Simulation summary

## Nb$_{2}$Ta$_{9}$ (C2/m), (0 0 1) face, slab thickness = 10.9 Å
HSE06 results
work function Φ: 3.70 eV

## InPt$_{4}$La (F$\bar{4}$3m)
r²SCAN results
lattice parameter along the a axis: 7.698 Å
calculated density: 15.05 g/cm³
⟨d$_{NN}$⟩: 2.867 Å
average distance from La to its 16 nearest neighbors: 3.228 Å

## ScSi$_{2}$NbO$_{8}$ (I$\bar{4}$), $\mathrm{V_{Nb}}^{×}$ center, 48-atom host supercell
BEEF-vdW results
cell spin magnetic moment: 5 μ_B
largest on-site spin moment: 0.735 μ_B

## NiPdFe$_{2}$ (I4/mmm)
PBEsol results
total magnetic moment per atom: 1.61 μ_B/atom

## MoWS$_{3}$Se, $\mathrm{In_{W}}$ center in a sheet, 1 out of 6
HISS results
computed electronic gap between occupied and empty levels: 1.089 eV
cell spin magnetic moment: 1 μ_B
largest on-site spin moment: 0.656 μ_B

## Al$_{4}$Ga$_{6}$As$_{5}$P$_{3}$Sb$_{2}$ (C2)
HSE06 results
formation energy per atom: -0.46 eV atom⁻¹

## AuRuNb$_{6}$ (Pm$\bar{3}$)
r²SCAN results
lattice parameter along the a axis: 5.179 Å

## Fe$_{9}$W$_{2}$Sc (R$\bar{3}$m), $\mathrm{V_{W}}^{×}$ center, 36-atom host supercell
r²SCAN results
average DOS within approximately ±0.4 eV of the Fermi level: 0.670 states/eV per atom
spin polarization ratio near the Fermi energy: -3.03 %
cell spin magnetic moment: 58.6 μ_B
largest on-site spin moment: 2.670 μ_B

## In7P2As2Sb3 (I-4m2), Bi substituting for Sb (site 1 of 2), 1 in 6
r²SCAN+SOC results
energy of substitution: 0.49 eV

## La4Ag3Sn (I4/mmm), (100) surface, 8.1 Å film
r²SCAN+SOC results
remark: doubtful: it includes the strain energy of another functional's geometry
surface energy: 0.80 J/m²

## pyroxene-type GaBiO$_{3}$, $\mathrm{Al_{Ga}}$ center, with 25% aluminum
HSE06 results
lattice parameter along the a axis: 5.417 Å
length of lattice vector b: 5.099 Å
length of lattice vector c: 10.04 Å
mean dopant-site bond length (CN = 4): 1.786 Å
ΔV/V (per-atom volumes): -1.143 %

## Al$_{2}$GaIn$_{3}$N$_{4}$P$_{2}$ (C2)
SevenNet-l3i5 (machine-learned potential) results
bulk modulus B$_{0}$: 106 GPa

## W$_{2}$Ta$_{2}$C$_{3}$Si (C2/m), (0 1 0) face, slab thickness = 7.7 Å
r²SCAN results
remark: doubtful: it includes the strain energy of another functional's geometry
surface energy: 2.31 J/m²

## GaAuSc (P6$_{3}$/mmc), (11$\bar{2}$0) face, slab thickness = 6.6 Å
r²SCAN results
⟨d$_{NN}$⟩: 2.678 Å
separation of the film's two opposite outermost atomic planes: 4.896 Å
shortest interatomic contact: 2.551 Å

## CaHgBr2 (R-3m)
rev-vdW-DF2 results
computed minimum vertical band gap: 3.296 eV

## Ti$_{5}$CN$_{4}$ (I4/mmm), (0 0 1) face, slab thickness = 10.6 Å
HSE06 results
computed E$_{gap}$: 0.00 eV

## Al$_{4}$CuNiRu$_{2}$ (I4mm), (1 0 0) face, slab thickness = 8.0 Å
HSE12s results
average DOS within approximately ±0.2 eV of the Fermi level: 0.367 states/eV per atom

## NiTa$_{8}$ (I4/mmm), (1 1 0) face, slab thickness = 13.5 Å
HSEsol results
average DOS within approximately ±0.2 eV of the Fermi level: 0.860 states/eV per atom

## InSc$_{3}$O (R$\bar{3}$m), $\mathrm{S_{O}}$ center, 1 out of 7
HSE06 results
remark: doubtful: it includes the strain energy of another functional's geometry
energy of substitution: 2.67 eV

## TiW$_{2}$HfO$_{8}$ (Imm2), (1 0 0) face, slab thickness = 10.1 Å
BEEF-vdW results
average DOS within approximately ±0.2 eV of the Fermi level: 0.335 states/eV per atom

## Zn$_{2}$MgO$_{3}$ (P$\bar{3}$m1), (11$\bar{2}$0) face, slab thickness = 9.0 Å
MACE-MPA-0 (machine-learned potential) results
surface energy: 1.57 J/m²

## SnGe$_{2}$STe$_{2}$ (Pm), $\mathrm{Sn_{S}}^{×}$ center (next to 4 Ge and 2 Sn), 24-atom host supercell
r²SCAN results
computed largest eigenvalue gap in the neighborhood of the Fermi level: 0.263 eV
computed electronic gap between occupied and empty levels: 0.000 eV

## IrZr$_{10}$Sb$_{5}$ (C2), $\mathrm{Sc_{Zr}}$ center (site 4 of 6), 1 out of 20
r²SCAN results
energy of substitution: -0.14 eV

## Al$_{2}$SrBa (Cmcm), (1 1 0) face, slab thickness = 4.4 Å
r²SCAN results
surface energy: 0.62 J/m²

## SnY$_{2}$N (P6$_{3}$/mmc), (10$\bar{1}$0) face, slab thickness = 15.1 Å
HSE06 results
computed E$_{gap}$: 0.00 eV

## CaGaAl2, (001) film, about 11 Å thick (on the ordered crystal's own axes), with Sn for the outermost Al
v2-sregTM results
remark: doubtful
average DOS within approximately ±0.2 eV of the Fermi level: 0.370 states/eV per atom

## InSiTe$_{3}$ (P$\bar{3}$1m), $\mathrm{Mg_{In}}$ center, with 16.7% magnesium
HSE06+D3(BJ) results
computed largest eigenvalue gap in the neighborhood of the Fermi level: 1.006 eV
computed electronic gap between occupied and empty levels: 0.000 eV

## MoW$_{2}$ZrS$_{8}$ (Cm), $\mathrm{V_{W}}^{×}$ center, 24-atom host supercell
LDA results
remark: doubtful: the average over energy may be far from the value at the Fermi level itself, and can even change the other way
average DOS within approximately ±0.4 eV of the Fermi level: 0.467 states/eV per atom

## Sn$_{2}$Ag$_{2}$La (I4/mmm), $\mathrm{V_{Sn}}^{×}$ center, 25-atom host supercell
HISS results
average DOS within approximately ±0.4 eV of the Fermi level: 0.285 states/eV per atom

## NaN3 (R-3m), (10-10) surface, 10.5 Å film
HSE06 results
computed minimum vertical band gap: 2.664 eV

## SnGe$_{3}$ (C2), (1 0 0) face, slab thickness 16.7 Å, H-passivated
HSE06 results
IP: 4.57 eV

## MoTaSe$_{4}$ (Cm)
HSE06+D3(BJ) results
computed E$_{gap}$: 0.00 eV